Simulation summary

Compound	Space group	System	Method	Remark	Result
LiAgCrO4	#82	uniaxial strain ε = +1.2% along [001]	WC	-	energy relative to the unstrained structure 0.147 meV atom⁻¹; applied uniaxial stress (σ > 0 for tension) 0.285 GPa
ZrTaRu2	#123	uniaxial strain ε = +2.4% along [100]	HSE06	doubtful	energy relative to the unstrained structure 9.838 meV atom⁻¹
AgPbSeF	#129	+2% isotropic strain within the (001) plane	PET-OMAD-S (machine-learned potential)	-	energy relative to the unstrained structure 3.757 meV atom⁻¹; mean in-plane stress σ∥ (positive = tensile) 1.440 GPa
VMn2GaO6	#146	(0001)-plane biaxial strain: +1.6%, cell clamped out of plane	MACE-MPA-0 (machine-learned potential)	-	energy relative to the unstrained structure 6.076 meV atom⁻¹; mean in-plane stress σ∥ (positive = tensile) 5.362 GPa
211 MAX phase V2AlC	-	-0.8% isotropic strain within the (11-20) plane	PET-MAD-S 1.6 (machine-learned potential)	-	energy relative to the unstrained structure 1.801 meV atom⁻¹; mean in-plane stress σ∥ (positive = tensile) -3.112 GPa
In3Ga3NP4As	#1	(010)-plane biaxial strain: +1.5%, cell clamped out of plane	r2SCAN	-	energy relative to the unstrained structure 5.743 meV atom⁻¹; mean in-plane stress σ∥ (positive = tensile) 2.774 GPa
Co5Cu	#10	(010)-plane biaxial strain: +3%, cell clamped out of plane	PET-OMat-S (machine-learned potential)	-	energy relative to the unstrained structure 24.73 meV atom⁻¹; mean in-plane stress σ∥ (positive = tensile) 11.23 GPa
NiMo2Si2	#12	uniaxial strain ε = +1% along [001]	PET-OMat-S (machine-learned potential)	-	energy relative to the unstrained structure -0.712 meV atom⁻¹; applied uniaxial stress (σ > 0 for tension) -0.202 GPa
MnIrCoAl	P4/nmm	+0.8% uniaxial strain along [001]	PET-OMat-S (machine-learned potential)	-	energy relative to the unstrained structure 0.372 meV atom⁻¹; applied uniaxial stress (σ > 0 for tension) 1.089 GPa
Pt3Cu4	#160	+2% isotropic strain within the (0001) plane	MEAM (force field)	-	energy relative to the unstrained structure 8.959 meV atom⁻¹; mean in-plane stress σ∥ (positive = tensile) 5.082 GPa
K2TeBrCl5	#107	uniaxial strain ∥ [100]: +2.4%, transverse dimensions constant	PET-OMat-S (machine-learned potential)	doubtful: a control may not isolate what it is meant to, or may not be quite as described	energy relative to the unstrained structure 1.127 meV atom⁻¹; applied uniaxial stress (σ > 0 for tension) 0.321 GPa
rutile VO2	-	shear strain of +1.5% between the [001] and [100] directions	PBEsol+U	-	energy relative to the unstrained structure 0.578 meV atom⁻¹
TiSiGe	Fdd2	+2% uniaxial strain along [100]	LDA	doubtful	energy relative to the unstrained structure 4.084 meV atom⁻¹
Zr2Ti5C3N4	#160	+2.4% isotropic strain within the (0001) plane	PET-OMat-S (machine-learned potential)	-	energy relative to the unstrained structure 18.14 meV atom⁻¹; mean in-plane stress σ∥ (positive = tensile) 11.02 GPa
Fe5Si	P-62m	+0.5% biaxial strain in the (0001) plane	r2SCAN	doubtful	energy relative to the unstrained structure 0.561 meV atom⁻¹; mean in-plane stress σ∥ (positive = tensile) 1.371 GPa
HfZr2Se6	#163	+2% isotropic strain within the (0001) plane	PET-MAD-S 1.6+D3(BJ) (machine-learned potential)	-	energy relative to the unstrained structure 8.068 meV atom⁻¹; mean in-plane stress σ∥ (positive = tensile) 2.511 GPa
Mg2Sc2Li	#139	+3% isotropic strain within the (100) plane	SevenNet-0 (machine-learned potential)	-	energy relative to the unstrained structure 4.125 meV atom⁻¹; mean in-plane stress σ∥ (positive = tensile) 1.049 GPa
Ga2ScAl3N4P2	Cm	+1% biaxial strain in the (001) plane	r2SCAN	-	energy relative to the unstrained structure 1.944 meV atom⁻¹; mean in-plane stress σ∥ (positive = tensile) 2.235 GPa
Co4FePtNi12	#2	uniaxial strain ε = +1% along [100]	MACE-MPA-0 (machine-learned potential)	-	energy relative to the unstrained structure 0.955 meV atom⁻¹; applied uniaxial stress (σ > 0 for tension) 2.698 GPa
TeAs2	P-3m1	+1.5% uniaxial strain along [1-100]	SCAN+rVV10	-	energy relative to the unstrained structure 1.312 meV atom⁻¹; applied uniaxial stress (σ > 0 for tension) 1.176 GPa
CaPb3Ge2O8	#5	uniaxial strain ε = +0.5% along [010]	r2SCAN	-	energy relative to the unstrained structure 0.127 meV atom⁻¹; applied uniaxial stress (σ > 0 for tension) 0.533 GPa
Ti3Nb2V2N7	R3m	+2.25% biaxial strain in the (0001) plane, other dimensions held	PET-MAD-S 1.6 (machine-learned potential)	-	energy relative to the unstrained structure 16.67 meV atom⁻¹; mean in-plane stress σ∥ (positive = tensile) 11.86 GPa
SC16 GaAs	Pa-3	-1% uniaxial strain along [110]	GFN1-xTB (tight binding)	-	energy relative to the unstrained structure 0.606 meV atom⁻¹; applied uniaxial stress (σ > 0 for tension) -0.849 GPa
ordered In0.8Ga0.2N	#82	-1.2% isotropic strain within the (001) plane	PBEsol	-	energy relative to the unstrained structure 2.052 meV atom⁻¹; mean in-plane stress σ∥ (positive = tensile) -1.918 GPa
Pb7S5Se2	#12	+1.5% isotropic strain within the (001) plane	r2SCAN	-	energy relative to the unstrained structure 3.532 meV atom⁻¹; mean in-plane stress σ∥ (positive = tensile) 1.355 GPa
ordered AgCl0.5I0.5	#156	uniaxial strain ε = +0.5% along [11-20]	PBEsol	-	energy relative to the unstrained structure 0.030 meV atom⁻¹; applied uniaxial stress (σ > 0 for tension) 0.078 GPa
Ta5Rh	#65	uniaxial strain ∥ [100]: +3%, transverse dimensions constant	r2SCAN+D3(BJ)-ATM	-	energy relative to the unstrained structure 13.89 meV atom⁻¹; applied uniaxial stress (σ > 0 for tension) 8.496 GPa
Pt2In3	P-3m1	-4.5% uniaxial strain along [0001]	PET-OMAD-S (machine-learned potential)	-	energy relative to the unstrained structure 24.40 meV atom⁻¹; applied uniaxial stress (σ > 0 for tension) -9.726 GPa
YScO4	#8	+0.5% isotropic strain within the (001) plane	r2SCAN	-	energy relative to the unstrained structure 0.389 meV atom⁻¹; mean in-plane stress σ∥ (positive = tensile) 1.328 GPa
V2TiSi2C5	#156	-0.5% isotropic strain within the (0001) plane	PET-MAD-S 1.6 (machine-learned potential)	-	energy relative to the unstrained structure 0.658 meV atom⁻¹; mean in-plane stress σ∥ (positive = tensile) -1.878 GPa
willemite-II Si3N4	#220	+1.5% isotropic strain within the (001) plane	MACE-MPA-0+D3(BJ) (machine-learned potential)	-	energy relative to the unstrained structure 5.040 meV atom⁻¹; mean in-plane stress σ∥ (positive = tensile) 5.663 GPa
NbNi2Al8	#71	+3% isotropic strain within the (100) plane	PBEsol	-	energy relative to the unstrained structure 14.56 meV atom⁻¹; mean in-plane stress σ∥ (positive = tensile) 5.141 GPa